{"compound": "SnNiTl2Te4", "space_group": "I-42m, #121", "method": "PET-OMat-S (machine-learned potential)", "remark": "doubtful: it relaxed to a cell whose proportions differ from the given one's by over 8%", "volume [Å³/atom]": 32.5}
{"compound": "TiSi", "system": "(100)-oriented slab, thickness ~7 Å, V replacing the outermost Ti atoms", "method": "DFT-PBEsol", "density of states within about 0.2 eV of the Fermi level [states/eV per atom]": 0.893, "spin polarisation near the Fermi level [%]": 11.88, "largest spin moment on one atom [μB]": 0.174}
{"compound": "MoW3S6Se2", "space_group": "Cm, #8", "method": "PBE+D3(BJ)", "mean electron effective mass [m_e]": 0.56}
{"compound": "ordered Ga0.5Al0.5As", "space_group": "P3m1, #156", "system": "(11-20) facet, 8.1 Å thick layer", "method": "DFT-PBEsol", "electron affinity [eV]": 3.72}
{"compound": "RbO", "space_group": "Immm, #71", "system": "(100) facet, 10.4 Å thick layer", "method": "HSE06@PBE", "ionization energy [eV]": 3.37}
{"compound": "GaAl2PAs2", "space_group": "Imm2", "system": "(010) surface, 6.0 Å film", "method": "AM05", "ionization energy [eV]": 5.25}
{"compound": "W2Te3S", "system": "sheet", "method": "DFT-PBEsol", "remark": "doubtful", "work function [eV]": 4.58}
{"compound": "NbBiCs4Cl12", "space_group": "R-3m, #166", "method": "DFT-PBE", "formation energy [eV/atom]": -1.64}
{"compound": "C40 VSi2", "method": "WC", "density of states within about 0.2 eV of the Fermi level [states/eV per atom]": 0.586}
{"compound": "PbTe", "space_group": "P63/mmc", "system": "(010) surface, 15.5 Å film", "measured": "PbTe (Fm-3m): ionisation energy 5 eV (sum of gap and electron affinity)", "method": "revTPSS", "ionization energy [eV]": 4.73}
{"compound": "Ba2PCl", "space_group": "R-3m, #166", "system": "(11-20) facet, 4.6 Å thick layer", "method": "DFT-r2SCAN", "ionization energy [eV]": 3.02}
{"compound": "AlGa2As3", "space_group": "Cm, #8", "system": "(010) facet, 18.1 Å thick layer", "method": "PBE+D3(BJ)", "electron affinity [eV]": 3.95}
{"compound": "BP", "system": "(110) film, about 10 Å thick, with Sb for the outermost P", "method": "DFT-PBEsol", "mean distance to the nearest neighbour [Å]": 1.957, "height between the outermost atoms [Å]": 9.167, "distance from a replaced site to the nearest atom of the rest of the film [Å]": 2.173}
{"compound": "ordered Hf0.6Zr0.4S2", "space_group": "C2/m, #12", "method": "DFT (LDA)", "remark": "doubtful: it includes the strain energy of another functional's geometry", "formation energy [eV/atom]": -1.68}
{"compound": "Na2S", "space_group": "Pnma", "system": "Cd substituting for Na (3-fold site), 1 in 16", "method": "DFT-PBEsol", "substitution energy [eV]": 2.02}
{"compound": "Sc2YN3", "space_group": "P-3m1, #164", "system": "O_N center (next to 3 Sc and 3 Y), sublattice concentration 1/12", "method": "DFT (LDA)", "density of states within about 0.4 eV of the Fermi level [states/eV per atom]": 0.087}